| crystal | symmetry | case | functional | remark | result |
|---|---|---|---|---|---|
| Sr-Au-Ga compound SrAuGa | P2_13 | - | r2SCAN | - | average volume per atom 26.1 Å³ per atom |
| Ag4Mn3O8 (silver manganese oxide) | R32 | - | HSE06, on the structure from r2SCAN+U | - | electronic dielectric constant 6.79 |
| TmZnAsO | P4/nmm | - | HSE06 with spin-orbit coupling where it matters, at 300 K | without spin-orbit coupling | m*_DOS,e (HSE06) 0.41 m0 |
| Cs2Re2S5 | R-3c | - | r2SCAN+rVV10 | - | net spin moment 0.00 Bohr magnetons per atom |
| KBa4Bi3O (potassium barium bismuth oxide) | I4/mcm | - | r2SCANh, of the electrons alone, at long wavelengths | - | birefringence Δn 0.020; index of refraction 2.708 |
| MnP-type palladium monogermanide | Pnma | (0 0 1) facet | PBEsol | - | surface energy per unit area 1.29 J/m^2 |
| Ca5Ga6O14 (calcium gallium oxide) | Cmc2_1 | - | HSE06 | - | net spin moment 0.00 Bohr magnetons per atom |
| Sr3AlO4F | I4/mcm | - | HSE06 | - | theoretical bandgap energy 6.04 eV |
| Hf2Zr2N3 (hafnium zirconium nitride) | C2/m | (1 0 1) facet | r2SCAN | - | work function φ 2.92 eV |
| orthorhombic yttrium chromite | - | (3 0 1) facet | r2SCAN | may be polar | surface energy per unit area 1.88 J/m^2 |
| thulium oxyiodide | P4/nmm | - | r2SCAN+D4 | - | highest directional κ_L at 300 K (r2SCAN+vdW) 7.9 W m-1 K-1 |
| SrIn2Sn2 | P-3m1 | - | r2SCAN+rVV10 | - | width of the spectral range with hyperbolic behavior 0.00 eV; CIE 1976 a,b chroma 5; CIE 1976 lightness (L*) 80; CIELAB a* -3; color coordinate b* -3; smallest principal plasma frequency ħω_p 1.82 eV |
| Mg4CoNi2C5 (magnesium cobalt nickel carbide) | P-1 | - | r2SCAN+rVV10 | - | formation energy from the elements 0.12 eV atom⁻¹ |
| Mg2GeSiN4 | Pc | temperature: 600, bands: hse06, carriers: electrons, doping: 19 | r2SCAN's bands fitted to HSE06's (with spin-orbit coupling) | - | electronic band gap used (HSE06 hybrid functional, spin-orbit effects included) 4.88 eV |
| wurtzite-derived Zn3MoN4 | - | start: r²SCAN, carriers: holes | G0W0@r2SCAN, with spin-orbit coupling where it matters, at 300 K | - | valence-band density of states mass from G₀W₀ 1.40 m0 |
| Fe4Ti2O9 | Cc | - | r2SCAN+U, with HSE06's ε∞ | - | ε_s 24.7 |
| Sr5Nb5O17 (strontium niobium oxide) | Pnnm | - | r2SCAN | - | net spin moment 0.00 Bohr magnetons per atom |
| dititanium carbide | R-3m | non-spin-polarized | r2SCAN | - | formation energy from the elements -0.73 eV atom⁻¹ |
| Y4Ga4O11 (yttrium gallium oxide) | P1 | - | DD-r2SCANH with spin-orbit coupling | - | DD-r2SCANH minimum direct gap minus fundamental gap 0.27 eV |
| copper metavanadate | P-1 | gap: HSE06, wavelength: 193, period: 100, width: 30, height: 150 | an index that was given by hand | with an index that was given by hand | WGP ER (λ = 193 nm) 31.0 dB; wire-grid transmission for the passed polarisation at 193 nm 27 %; 193 nm refractive index (RI) of the film 2.13; imaginary refractive index k of the film at 193 nm 1.53 |
| AgMgGaTe3 | Cm | - | r2SCAN | - | mass per unit volume 5.08 g cm⁻³; formation energy ΔE_cp relative to the most competing phases 29 meV/atom; atomisation energy per atom 2.92 eV atom⁻¹ |
| Th-In compound Th2In | I4/mcm | (1 1 2) facet | r2SCAN | - | work function φ 3.41 eV |
| Cu2MgSiSeS3 | Pmn2_1 | - | r2SCAN+rVV10 with independent particles and HSE06's gap, at 589 nm | - | birefringence at 589 nm (if below the direct band gap) 0.111; real part of the refractive index at 589 nm (provided the direct gap exceeds the photon energy) 2.58 |
| TaWSe4 (tantalum tungsten selenide) | P-6m2 | gap: HSE06, wavelength: 450, period: 100, width: 30, height: 150 | Meep, on r2SCAN | - | WGP ER (λ = 450 nm) 19.2 dB; wire-grid transmission for the passed polarisation at 450 nm 79 % |
| Sr2EuSbO6 | P2_1/c | - | r2SCAN | - | shear modulus 65 GPa; elastic modulus (E) 169 GPa |
| Mg-Mn-Fe compound Mg2MnFe3 | P6_3/mmc | - | r2SCAN | - | bulk modulus B 83 GPa |
| VCu | P21/m | - | r2SCAN, for the best-conducting or the mean polarisation | above a zero of ε1 at 1.29 eV that is too damped to count | energy of the first plasmon for the polarisation of highest conductivity or averaged over polarisations 14.23 eV |
| Sc7Pt2Te2 (scandium platinum telluride) | Imm2 | - | r2SCAN+rVV10 | - | average volume per atom 22.2 Å³ per atom |
| RaMn2O(AsO4)2 | C2 | - | r2SCAN+U | the magnetic order is undecided | maximum on-site magnetic moment 3.23 Bohr magnetons; magnetization 0.45 T; magnetic energy difference ΔE = E_other − E_FM (lowest-energy other order) 0.0 meV per magnetic atom |
| SrSn2O3 (strontium tin oxide) | P2_1/c | temperature: 300 | r2SCAN+rVV10 | - | lattice contribution to the c-axis thermal conductivity at 300 K from Boltzmann transport theory at the r2SCAN level 3.54 W m-1 K-1 |
| Ni7As (nickel arsenide) | Fm-3m | - | r2SCAN | - | shear modulus 82 GPa; elastic modulus (E) 217 GPa |
| Mg-Ni-Al compound Mg3Ni4Al2 | P-3m1 | - | r2SCAN | - | signed spin polarisation of the current (majority +, minority −) 0.00 %; smallest principal plasma frequency 3.35 eV; ω_p (maximum over directions) 5.03 eV; ρ × λ 14.1 10⁻¹⁶ Ω m²; ρ_0λ along the optimal transport axis 11.5 10⁻¹⁶ Ω m²; highest ρλ among the transport axes 26.2 10⁻¹⁶ Ω m² |